DFT results

[GGA-PBEsol] anatase-phase TiO2, (101) film coherently strained by 0% in plane, I41/amd, crystal frame of undistorted anatase (remark: the same calculation in r2SCAN+rVV10 missed its lab check; r2SCAN+rVV10 missed a lab check of how strain shifts anatase's soft mode): soft TO mode frequency for E ∥ a = 225 cm-1, soft-mode wavenumber along b = 226 cm-1, soft phonon frequency for polarization along c = 326 cm-1, fraction of the a-axis ionic permittivity due to the soft mode = 0.82, soft-mode fraction of the ionic dielectric constant along b = 0.82, proportion of the ionic dielectric response along c arising from the soft phonon = 1
[r²SCAN ΔSCF] 4H-SiC (P63mc), B on C's site next to N on C's site, 4H polytype, charge 0, on the C site with 4 Si at 1.89 Å and the C site with 4 Si at 1.88 to 1.90 Å, atom: Si with 2 C at 1.88 Å, 1 B at 1.89 Å and 1 N at 1.95 Å, 1.9 Å from the defect (remark: such values missed their lab check; the frozen core may make Si's shifts 10 to 20% too large): Si 2p core-level shift relative to the same site in the perfect crystal = -0.13 eV, Si 2p BE shift referenced to the mean over Si sites in the pristine host = -0.12 eV, initial-state contribution to the Si 2p core-level shift relative to the same site in the perfect crystal = -0.09 eV, core-hole screening component of the silicon 2p XPS chemical shift vs. the same crystallographic site in the defect-free crystal = -0.04 eV
[scalar-relativistic r²SCAN] isolated neutral Ga–As diatomic system, lowest state identified, negative values mean the arsenic end is negative: dipole at 1.2 Å internuclear separation = -0.80 D, dipole at 1.3 Å internuclear separation = -1.11 D, dipole at 1.4 Å internuclear separation = -1.40 D, dipole at 1.5 Å internuclear separation = -1.67 D, dipole at 1.6 Å internuclear separation = -1.90 D, dipole at 1.8 Å internuclear separation = -2.28 D
[DD-r²SCAN + one-dimensional multiphonon theory with HSE06 coupling] monoclinic HfO2 (P21/c), Sc on Hf's site next to interstitial H, net spin 1 μB at charge -1 and 0 μB at charge -2 (remark: one charge is never the lowest (negative U); the pair isn't bound at some charges; one vibration describes it poorly; the carrier changes its orbital on the way; from an extrapolated curve; such values missed their lab check badly, and real capture can be far faster): direct NMP electron capture cross section, 300 K, charge state -1 = 3.2e-16 cm²
[HSE06 ΔSCF on r²SCAN geometries] α-quartz SiO2 (P3221), F on O's site next to Hf on Si's site, charge +1, atom: Hf with 6 O at 1.89 to 2.84 Å, part of the defect (remark: such values missed their lab check, which had only other elements; the frozen core may make Hf's shifts 10 to 20% too large): Hf 4f core-level binding energy shift relative to substitutional Hf on the Si site in charge state 0 = 1.62 eV
[ωB97M-V//ωB97X-D3(BJ)] gas-phase ion-pair formation e⁻ + ZnCl(dmp) → Zn(dmp)⁺ + Cl⁻ + e⁻, dmp: 3-dimethylaminopropyl (remark: not checked against measurements): thermodynamic threshold energy at 0 K = 7.00 eV
[harmonic free energies on r²SCAN+rVV10//rev-vdW-DF2] Cl/HfSi(210) (atomic adlayer, Si-terminated substrate, b < c < a), slab area 1.07 × 10⁻¹⁴ cm² per cell (remark: not checked against measurements; rough, and ignores reactions): equilibrium coverage at 200 °C and 10 Pa Cl2 = 11.2 per nm²
[RPBE//r²SCAN+rVV10] clean C54-TiSi2(001), reaction Ru(cymene)(chd) → C16H21Ru* + H* (by C-H scission; Ru(cymene)(chd) = (1,3-cyclohexadiene)(p-cymene)ruthenium), 1.57 nm² of surface per supercell (remark: not checked against measurements; the slab has a lower form): reaction energy before product desorption, relative to the separated reactants = -0.57 eV
[r²SCAN] Si (Fd-3m), stretched along [100] with all other stress components relaxed to a constant 8 GPa hydrostatic pressure, stress and strain in excess of their hydrostatic values: lowest vibrational frequency of a small supercell strained 15% in tension (rigid translations removed, imaginary shown as negative) = 3.72 THz, lowest vibrational frequency of a small supercell strained 20% in tension (rigid translations removed, imaginary shown as negative) = 3.39 THz
[scalar-relativistic MP2] isolated neutral He–Zr diatomic system, lowest-lying state found, measured from the free-atom dissociation limit (remark: not checked against measurements): potential energy of interaction with the atoms 0.3 Å apart = 725.9 eV, potential energy of interaction with the atoms 0.35 Å apart = 523.7 eV, potential energy of interaction with the atoms 0.4 Å apart = 384.2 eV, potential energy of interaction with the atoms 0.45 Å apart = 284.5 eV, potential energy of interaction with the atoms 0.5 Å apart = 212.9 eV, potential energy of interaction with the atoms 0.6 Å apart = 123.5 eV
[RPBE on r²SCAN+rVV10 geometries] one Rh atom on free-standing monolayer 1H-MoS2 with two S vacancies, one in each face and as close as they can be, at 6% biaxial tension (remark: not checked against measurements; assumes that the spin changes freely; leaving the opening costs more): cross-layer diffusion barrier starting at the landing site = 0.46 eV
[harmonic transition-state theory on optB88-vdW//rev-vdW-DF2] surface reaction BH3* → BH2* + H* over Rh(111) in the presence of 1.3 adsorbed acac groups per nm², 1.57 nm² cell, acac: acetylacetonate (remark: the same calculation in rev-vdW-DF2 missed its lab check on clean surfaces' barriers; any barrier to entering the layer is left out): decadic logarithm of the reactive sticking coefficient at 300 °C in the absence of blocking by the layer = 0.0
[HSE] hexagonal GaN, As_N defect, most stable configuration of each charge state (remark: not checked against measurements): algebraically smallest eigenvalue of P_ij, the elastic dipole tensor, in the 0 charge state (positive if the crystal expands) = 21.1 eV, intermediate eigenvalue of the elastic dipole tensor in charge state 0 (positive for lattice expansion) = 21.1 eV, largest eigenvalue of the defect force-dipole tensor at charge 0 (positive when the defect expands the lattice) = 22.1 eV
[DD-PBE0] O-site N in amorphous In-Zn mixed oxide ([In]:[Zn] = 5:1), first shell of the O site before the defect is introduced: Zn at 2.07 Å, In at 2.16, 2.19 and 2.33 Å (remark: a learned potential made the glass; not checked against measurements, and a related check on crystals missed; a single hole may be bound too weakly; one site in one model; includes a lasting rearrangement of the glass): effective Hubbard correlation energy U of the defect = -0.85 eV
[harmonic transition-state theory on rev-vdW-DF2] surface reaction CH3CH(CH3)NCHCHNC(CH3)CH3_ads → CH3CH(CH3)NCHCHNC(CH2)CH3_ads + H_ads on NiSi(111), Ni/Si termination (remark: this method missed its lab check on barriers; the surface itself rearranges): log10 of the forward rate constant in s⁻¹ at 200 °C = 5.0, log10 of the forward rate constant in s⁻¹ at 300 °C = 6.4, log10 of the forward rate constant in s⁻¹ at 400 °C = 7.4
[LAK] single missing O atom in a stack of amorphous Al2O3 between two W(110) electrodes, 1.3 angstrom from the electrode's outer atomic plane at interface no. 2, bonding partners 1 Al and 3 W, 8.8×10¹³ per square centimetre (remark: one site in one model; only its sign was checked against measurements): ΔΦ_B,n (> 0 when the effective work function increases) = -0.05 eV
[r²SCAN] polar orthorhombic (space group No. 29) Hf0.5Zr0.5O2 with Ge on 3.12% of cation sites and uncompensated V_O on 3.12% of the O sublattice, σ = 0, Zr16Hf15GeO62 SQS (one configuration), homogeneous P reversal through P4_2/nmc (remark: the same calculation in r2SCAN+rVV10 missed its lab check; real films switch at far lower fields): intrinsic coercive field from the maximum slope of the switching path, forward = 10.7 MV/cm, intrinsic coercive field for backward switching, from the steepest slope of the energy path = 8.2 MV/cm
[r²SCAN on HSE06 geometries] alpha-Al2O3 (R-3c), Mg_Al-V_Al pair, charge -1, spin 1/2, about C1 symmetry, nucleus: Al with 6 O at 1.82 to 2.03 Å, 1.86 Å from the atom with the most spin (remark: the ground state is unsure): ²⁷Al quadrupolar coupling constant = -1.57 MHz, Voronoi spin population of the atom = -0.005 electrons
[PBEsol on HSE06 geometries] amorphous HfO2 on amorphous InGaZnO4, model's 3 O atoms bonded to two In and one Zn in the amorphous InGaZnO4 in a stack (remark: atoms' shifts narrowly missed their lab check; one small model of the interface): mean initial-state O 1s binding energy shift relative to the average in the amorphous InGaZnO4 interior = -0.50 eV, lowest initial-state contribution to the oxygen 1s chemical shift from the mean peak position inside the amorphous InGaZnO4 = -0.62 eV, maximum initial-state O 1s core-level shift relative to the mean line inside the amorphous InGaZnO4 = -0.44 eV
[PBE0-D3(BJ)] gas-phase reaction Hf(MeCp)2Me(OMe) + H2O → Hf(MeCp)2(OH)(OMe) + CH4 (remark: not checked against measurements; the barrier from the reactants' complex may be much higher): ΔH^‡ at 298 K for one step, referenced to isolated reactants = 49.4 kJ/mol, activation entropy at 298 K and 1 bar for a single step, relative to separated reactants = -170 J/(mol K)
[PBEsol ΔSCF on r²SCAN+rVV10 geometries] NH2/H-terminated AlN(10-10) (one NH2 on each top-layer Al, one H on each top-layer N) (remark: its lab check passed, but had no case like this): E_B(N 1s) (interior site ~6 Å deep, E_vac = 0, calibrated to one experimental line) = 400.94 eV
[CCSD(T)//ωB97X-D3(BJ)] F atom elimination from WF(OH) upon gas-phase electron capture to leave the W(OH)⁻ anion (remark: not checked against measurements; a ground state's spin is unsure): thermodynamic threshold energy at 0 K = 5.37 eV
[r²SCAN ΔSCF on r²SCAN+rVV10 geometries] pristine Al(111), surface Al atom (bonded to 6 Al, and to F of the adsorbate; 0.3 Å above the adsorbate-free surface's top heavy atom; one of 2 alike) beside reacted WF6 (split into F5W (on Al) and F (on Al)), coverage = 0.91/nm2 (remark: its lab check passed, but had no case like this; other products may be lower): BE(Al 2p3/2) relative to the Fermi edge with single-line experimental calibration = 73.18 eV, Al 2p3/2 binding energy shift relative to the substrate peak = 0.53 eV, initial-state Al 2p3/2 chemical shift referenced to the substrate signal = 0.35 eV, relaxation contribution to the Al 2p3/2 chemical shift with respect to the substrate peak = 0.18 eV
[optB88-vdW//r²SCAN+rVV10] bare Co(0001), reaction MoCl5 → MoCl4* + Cl* at a full inhibitor layer of 3-hexyne (bound by hexyne → C6H9* + ½ H2; 3.4 per nm²), 1.47 nm² cell (remark: not checked against measurements; from a constrained structure, not a true saddle): apparent activation energy relative to the separated reactants = -1.17 eV
[r²SCAN+rVV10] perovskite-type SrTiO3/BaTiO3 superlattice with (001) interfaces, 2 and 2 cation planes in turn, stress-free, space group Cm (remark: not checked against measurements): mean strontium–ligand distance = 2.761 Å, smallest nearest-neighbor distance around Sr = 2.669 Å, ECN of Sr = 11.8, maximum displacement of strontium atoms from their ideal sites = 0.13 Å, mean barium–ligand distance = 2.817 Å, smallest nearest-neighbor distance around Ba = 2.757 Å
[r²SCAN-D4//PBE0-D3(BJ)] the gas-phase reaction W(CO)5(OH2) → W(CO)4(OH2) + CO (remark: this method missed its lab check): enthalpy of bond dissociation at 298 K = 176.7 kJ/mol
[HSE] wurtzite GaN co-doped with Ca (8.33% of cation sites) and Hf (8.33% of cation sites), fully relaxed, single Ga40Ca4Hf4N48 SQS (remark: not checked against measurements): open-circuit longitudinal sound velocity along the c axis = 7.08 km/s
[ωB97M-V/SMD//B3LYP-D4 with 12 explicit outer waters] aqueous [ZnCl4]²⁻ ion, singlet tetrahedral complex: net IAO charge on the outer-sphere waters = -0.40 e
[r²SCAN on HSE06 geometries] monoclinic ZrO2 (P21/c), vacancy of O, charge -1, spin 1/2, on the O site with 4 Zr at a mean 2.21 Å, about C1 symmetry, nucleus: Zr with 6 O at 2.03 to 2.32 Å, 3.31 Å from the atom with the most spin (remark: not checked against measurements; the sign means little, as η is near 1): ⁹¹Zr quadrupole coupling constant C_Q = -23.5 MHz
[ωB97X-D3(BJ)] gaseous NHEt⁻, singlet, anion of: ethylaminyl radical: minimum C-H bond length = 1.096 Å, longest C–H bond length = 1.126 Å, d(C–C) = 1.533 Å, carbon–nitrogen bond length = 1.430 Å, nitrogen–hydrogen bond length = 1.022 Å
[CCSD(T)//ωB97X-D3(BJ)] gaseous CHF2CF2CH2F, name: 1,1,2,2,3-pentafluoropropane (remark: not checked against measurements; not a one-electron transition, so may not be a spectrum's first strong band; the ion is at best metastable): vertical detachment energy of the anion (weakly bound fragments) = 5.09 eV
[ωB97M-V/C-PCM//B3LYP-D4] reaction of HF2⁻ with GeH(GeH3)(OH)-H (a germanium cluster model) in water that breaks the Ge–H bond, extra explicit waters: 3, etchant: 1 M, mechanism: associative, path: alternative to the lowest found (remark: this method missed its lab check; rough, as a constrained structure stands in for a saddle; ωB97M-V's barriers for Ge and SiGe are far above those from measured etch rates): Gibbs free energy barrier at 25 °C (largest rise from the reactants or any preceding minimum) = 119.5 kJ/mol